a-La₂Si₂O₇, one Ne atom, guest stationary in the most stable position of one cell, its centre 2.39 Å from the nearest atom of the empty glass, nearest guest–host pair Ne–O at 2.57 Å; r²SCAN+rVV10 (remark: a learned potential made the glass); atoms-in-molecules (AIM) charge on neon: -0.04 e; maximum atomic displacement of the glass: 0.27 angstrom; ΔE_strain of the amorphous host: 0.07 eV
antipolar o-Hf₀.₅Zr₀.₅O₂ (Pbca) with 12.5% of cation sites occupied by La and 6.25% by Mo, fully relaxed, single Hf₁₃Zr₁₃La₄Mo₂O₆₄ SQS; HSE06 on r²SCAN+rVV10 geometries (remark: not checked against measurements); highest occupied level relative to that of the polar Pca2_1 phase, aligned at the anions: 0.09 eV; ΔE_C relative to the polar Pca21 phase (aligned at the anions): -0.05 eV
p(2×2)-O on Ru(0001) at a quarter monolayer in hcp hollows, gain peak (mostly the antisymmetric deformation of CH3 bonded to N; the 3rd highest in wavenumber of 3 such) in the infrared difference spectrum (after less before, reacting groups only, field normal to the surface, 20 cm-1 line width) of the step Hf(NMe2)4 → Hf(NMe2)3* + NMe2*, in-plane cell area of 1.0 nm²; r²SCAN+rVV10 (remark: not checked against measurements; the product may have lower forms); IR intensity gain per cell, expressed as a single line of equal peak height: 2.3 km/mol
α-Al₂O₃, Cr_Al, charge +1, spin 1, about C1 symmetry, nucleus: Al with 6 O at 1.83 to 2.01 Å, 2.83 Å from the atom with the most spin, mean of 2 alike; DD-PBE0 on HSE06 geometries; N↑ − N↓ in the atom's Voronoi cell: 0.002 electrons
HfO₂, O knock-on, m-phase (baddeleyite, a < b < c, β = 99°), PKA coordinated by 3 Hf, 192 atoms, T = 0 K, recoil along [0.56 1 0.7] at 55° to a bonded-neighbour direction, passing 0.8 Å from the O atom 2.7 Å downrange, one trajectory, E_PKA = 35.7 eV; PBEsol on r²SCAN geometries (remark: not checked against measurements); stored defect energy after relaxation: 4.76 eV
4H-CSi in No. 186, P_Si-Mg_Si pair, 4H polytype, charge +1, spin 1, on the quasi-cubic site of Si and the quasi-cubic site of Si, about C1 symmetry, nucleus: Mg with 4 C at 2.08 to 2.15 Å, part of the defect, 2.15 Å from the atom with the most spin; r²SCAN on HSE06 geometries; e²qQ/h for ²⁵Mg: -12.2 MHz; N↑ − N↓ in the atom's Voronoi cell: 0.097 electrons
cubic GaP in No. 216, Ga knock-on, single 9.95 eV recoil event, 4 P nearest neighbours, 144-atom supercell at 0 K, initial velocity ~3° from [1̄1̄1̄] and 68° from the vector to one of those neighbours, aimed to miss the P atom 4.0 Å ahead by 2.1 Å; r²SCAN molecular dynamics; time of maximum potential energy: 165.7 fs; displacement of the primary knock-on atom from its lattice site at maximum potential energy: 3.80 angstrom; Ga–Ga distance of closest approach in the simulation cell: 2.43 angstrom; closest approach between any gallium atom and any phosphorus atom in the cell: 2.14 angstrom; P–P distance of closest approach in the simulation cell: 3.22 angstrom
trigonal NV₂ in No. 162, Os_N, lowest-energy inequivalent site; optB86b-vdW on r²SCAN geometries (remark: not checked against measurements); E_sol(Os) vs. bulk Os and N₂: 7.18 eV
amorphous gallium-zinc oxide (1:2 Ga:Zn), O atom (neighbours Ga at 1.87 Å (which has 4 O), Zn at 1.89 Å (3 O), Zn at 1.92 Å (3 O); 2.69 Å from the defect) at an O vacancy holding one H (charge +1; as H on metal; the missing O was bonded to 1 Ga and 2 Zn; nearest metals Ga at 1.8 Å, Zn at 1.9 Å, Zn at 2.4 Å, Zn at 3.3 Å and Zn at 3.4 Å); r2SCAN (remark: such values missed their lab check; a learned potential made the glass); C_Q(¹⁷O): 5.51 MHz; electric-field-gradient (EFG) asymmetry η: 0.46
vacant Ge site near the interface between a SiO₂ layer and the underlying Si₀.₇₅Ge₀.₂₅(110) held at the in-plane lattice constant of Si, 2.6 Å into the Si₀.₇₅Ge₀.₂₅ from interface 2, site bonded to 4 Si; TASK (remark: one site in one model; includes a wider rearrangement of the stack; the defect moves or rebonds away from this site; not converged with the cell's size; the same calculation in HSE06 missed its lab check); effective electron correlation energy, U_eff, of the defect in charge state -1: 0.54 eV
trigonal CTa₂ in No. 164, nitrogen diffusing interstitially, along the fastest axis, which lies in the (001) plane, N₂ pressure of 1 bar, dilute-solution approximation, ignoring compound phases; PBEsol + harmonic transition-state theory on rescaled r²SCAN geometries and vibrations (remark: not checked against measurements; one saddle of the network is mostly a move of host atoms, with an assumed prefactor; beyond the dilute limit, so only a formal value); base-10 logarithm of the permeability in atoms per meter per second at 100 °C: 3.0; base-10 logarithm of the permeability in atoms per meter per second at 400 °C: 9.6; base-10 logarithm of the permeability in atoms per meter per second at 800 °C: 12.7
tetragonal (P42/nmc) ZrO2 with Be on 3.12% of the cation sites and compensating vacancies on 1.56% of the O sites, clamped to the polar phase's (111) plane at 0% biaxial strain, in its own lowest orientation, one quasi-random Zr31BeO63 cell; PBEsol (remark: the same calculation in r2SCAN+rVV10 missed its lab check); energy referenced to the polar Pca21 film: -7.8 meV per formula unit
amorphous indium-zinc oxide (1:5 In:Zn), O atom (bonded to 1 In and 3 Zn; 2.74 Å from the defect) at interstitial H (charge -1; as a hydroxyl; nearest metals Zn at 2.3 Å, Zn at 2.3 Å, Zn at 2.5 Å, Zn at 2.5 Å and In at 2.6 Å); HSE06 on r²SCAN geometries (remark: such values missed their lab check; a learned potential made the glass; it may ionize in a larger cell; metals trap two of the electrons, and in HSE06 such forms are almost never as stable as charge +1; the sign means little, as η is near 1); C_Q(¹⁷O): -3.20 MHz
amorphous oxide with a metal composition of In:Ga:Zn = 2:1:3, O atom (bonded to 1 In, 1 Ga and 2 Zn; 3.71 Å from the defect) at interstitial H (charge -1; as H on metal; nearest metals In at 1.9 Å, In at 2.5 Å, In at 2.5 Å, Zn at 2.5 Å and Ga at 2.7 Å); r2SCAN (remark: such values missed their lab check; a learned potential made the glass; usually not the lowest form at this charge); C_Q(¹⁷O): 1.71 MHz; electric-field-gradient (EFG) asymmetry η: 0.80
nitrogen incorporated in place of oxygen in the amorphous InGaZnO₄ network, charge +1, as N bonded to an O, with O bonded to Ga at 1.88 Å, Ga at 1.93 Å, and N bonded to Ga at 1.93 Å, Zn at 1.95 Å, In at 2.27 Å; r2SCAN (remark: a learned potential made the glass); R_O-N: 1.501 angstrom; highest harmonic LVM wavenumber of the defect in a rigid host: 847 cm-1; net Bader charge of that oxygen atom: -0.92 e; net Bader charge of that nitrogen atom: -0.89 e
bare rutile SnO₂(110), ordered monolayer of the alcohol C8H18O (R-OH → RO* + H*, R = octyl, H* on a surface anion), areal density 4.66 nm⁻², 2-molecule supercell; rev-vdW-DF2 (remark: this kind of calculation missed its lab check; sensitive to the slab's thickness; such changes were mostly too negative; protons moved, so the layer isn't quite the equation's product); coating-induced work function change Δφ from the vacuum level shift under flat-band conditions: -2.01 eV